Simulation summary

crystal & case & method & remark & Hf 4f7/2 binding energy shift relative to the substrate peak [eV] & initial-state part of BE(Hf 4f7/2) − BE(substrate Hf 4f7/2) [eV] & ΔBE_final(Hf 4f7/2) vs. substrate peak [eV] \\
\hline
amorphous HfO$_2$ surface at a coverage of 6.7 F atoms per nm² & surface Hf atom (bonded to 3 O and 3 F, and to O of the adsorbate; 2.7 Å below the adsorbate-free surface's top heavy atom) beside intact adsorbed iPrOH, surface coverage 0.84 nm⁻² & r2SCAN ΔSCF on r2SCAN+rVV10 geometries & its lab check passed, but had no case like this; one small patch, and a learned potential made the glass; the surface is metastable, as it has a lower form; a bond of the surface opens; less sure for a transition metal in a compound & 0.64 & 0.44 & 0.20 \\